Calculated properties

We ran DFT (r2SCAN) on Al8P5Bi3 in Pm, #6 (remark: doubtful: the gap is so narrow that the bands may be inverted) and found that its hole mass (harmonic mean over directions) is 0.249 m_e.
When Ga2Al2PAs3 in Pmm2, #25 is calculated with GFN1-xTB (tight binding), the shear modulus (Hill average) is 31.12 GPa, the Young's modulus (Hill average) is 80.29 GPa, the Poisson's ratio (Hill average) is 0.290, the Vickers hardness (empirical estimate) is 4.699 GPa, the longitudinal speed of sound in a polycrystal is 5.036 km/s and the transverse speed of sound in a polycrystal is 2.740 km/s.
When the neutral Sn vacancy (V(Sn)) in SrSn2Te3 in P-3m1, #164 (calculated in a cell of 24 atoms) is calculated with DFT (r2SCAN), the mean outward shift of the defect site's first shell of neighbours is 0.090 Å and the largest shift of a host atom is 0.197 Å.
When the (010) face of TaSn2 in Fddd, #70 (7.3 Å thick layer) is calculated with DFT (r2SCAN), the density of states within about 0.2 eV of the Fermi level is 0.528 states/eV per atom.
We ran hybrid DFT (HSE06) on a neutral Ga vacancy (9-fold site) in Mg2Ga5 in I4/mmm (28-atom cell, Ga-rich) (remark: doubtful: it includes the strain energy of another functional's geometry) and found that its formation energy is 1.22 eV.
We ran hybrid DFT (HSE06) on the (010) face of RuRh2Pt6 in C2/m, #12 (5.8 Å thick layer) and found that its calculated band gap is 0.00 eV.
When a substitutional Br impurity at the O site (Br(O)) (site 1 of 3) in Sr2ZnO3 in Pnma, #62 (substituted fraction x = 1/24) is calculated with BLYP+D3(BJ) (remark: doubtful: it includes the strain energy of another functional's geometry), the substitution energy is 4.20 eV.
When a neutral Sn self-interstitial (Sn(i)) in CuSnSbSe3 in P2_1/m, #11 (pure-element reservoirs, 24-atom supercell) is calculated with rev-vdW-DF2 (remark: doubtful: it includes the strain energy of another functional's geometry), the formation energy is 0.71 eV.
We ran DFT (PBEsol) on Te substituting for Se in La5CSe4 in I4 (1 in 12) and found that its substitution energy is 1.12 eV.
When a substitutional Y impurity at the Sc site (Y(Sc)) in Lu2ScAlO6 in C2/m, #12 (substituted fraction x = 1/4) is calculated with r²SCAN+D3(BJ)-ATM, the calculated widest gap near the Fermi level is 4.395 eV and the calculated gap between filled and empty levels is 4.395 eV.
We ran hybrid DFT (HSE06) on Mg4Au2Sn in R-3m and found that its density of states within about 0.2 eV of the Fermi level is 0.288 states/eV per atom.
When Si substituting for P (site 5 of 5) in Al6P5Sb in P3m1 (1 in 15) is calculated with rMS-RPBEl, the substitution energy is 1.87 eV.
We ran HISS on the (110) face of Fe3Al2B2 in Cmmm, #65 (8.5 Å thick layer) and found that its magnetic moment is 0.89 μB per atom.
We ran DFT (r2SCAN) on the (010) surface of TiW2NbO8 in Cmmm (10.3 Å film) and found that its mean distance to the nearest neighbour is 1.959 Å, its distance between the film's outermost nuclei is 10.02 Å and its shortest distance between two atoms is 1.835 Å.
When a film, in (110) orientation, of Au8Ag (approximately 12 Å thick, {100} in cubic notation, with palladium replacing the outermost gold) is calculated with DFT (PBEsol), the density of states within about 0.2 eV of the Fermi level is 0.527 states/eV per atom.
We ran HISS on the (100) face of Sn2Ge3C in Imm2, #44 (7.8 Å thick layer) and found that its calculated band gap is 0.69 eV.
We ran PET-MAD-S 1.6 (machine-learned potential) on Sr2PdIn2 in C2/m, #12 and found that its lowest optical phonon at the zone centre (negative if imaginary) is 47.70 cm⁻¹.
When a substitutional Se impurity at the Al site (Se(Al)) in magnesium aluminate (MgAl2O4) in I4_1/amd, #141 (substituted fraction x = 1/8) is calculated with hybrid DFT (HSE06), the calculated widest gap near the Fermi level is 2.091 eV, the calculated gap between filled and empty levels is 2.091 eV, the net spin moment of the cell is 1 μB and the largest spin moment on one atom is 0.457 μB.
We ran vdW-DF3-opt1 on the (100) face of WPtNi2 in I-4m2, #119 (7.3 Å thick layer) and found that its work function is 5.34 eV.
When Ti6WO12 in R-3, #148 is calculated with DFT (PBEsol) (remark: without LO-TO splitting), the highest zone-center phonon is 615 cm⁻¹.
We ran DD-RSH-CAM on Y substituting for W in 2H-WS2 in P63/mmc (1 in 8) (remark: doubtful: the moment doesn't fit the electron count, so bands are partly filled on this k-mesh) and found that its net spin moment of the cell is 2.5 μB and its largest spin moment on one atom is 0.513 μB.
When Cu substituting for Ni in FeNiAl2 in P4/mmm (1 in 8) is calculated with vdW-DF3-opt1, the density of states within about 0.4 eV of the Fermi level is 0.591 states/eV per atom.
When the neutral Ag vacancy (V(Ag)) in La3Pt7Ag2 in C2/m, #12 (calculated in a cell of 36 atoms) is calculated with DFT (PBEsol), the density of states within about 0.4 eV of the Fermi level is 0.552 states/eV per atom.
When a neutral As vacancy (site 1 of 3) in Ca2Pt3CuAs4 in P-4m2 (30-atom cell, from the pure elements) is calculated with DFT (PBEsol) (remark: doubtful), the formation energy is 1.01 eV.
We ran DFT (PBEsol) on the (100) face of YBO2Se in Cmc2_1, #36 (5.6 Å thick layer) and found that its ionization energy is 5.19 eV.
We ran DFT (r2SCAN) on LiZrSe2 in P-3m1, #164 and found that its calculated band gap is 0.00 eV.
We ran r²SCAN+SOC on Al substituting for W (10-fold site) in NbWS3Te in Pmm2 (1 in 4) and found that its density of states within about 0.4 eV of the Fermi level is 0.378 states/eV per atom.
When Ag19PdCu12 in R3m, #160 is calculated with r²SCAN+SOC, the density of states within about 0.4 eV of the Fermi level is 0.267 states/eV per atom.
When a (100) film of Nb2Se (about 14 Å thick, with Sb for the outermost Nb) is calculated with optB88-vdW, the density of states within about 0.2 eV of the Fermi level is 0.452 states/eV per atom.
When Sc2NiAg in P4/mmm, #123 is calculated with DFT (r2SCAN), the volume is 17.7 Å³ per atom.
We ran DFT (r2SCAN) on the (010) face of In3GaPSb3 in Cm, #8 (4.4 Å thick layer) and found that its surface energy is 0.40 J/m².
When a neutral O interstitial in In5P4As in C2/m (30-atom cell, from the pure elements) is calculated with DFT (r2SCAN), the formation energy is -2.31 eV.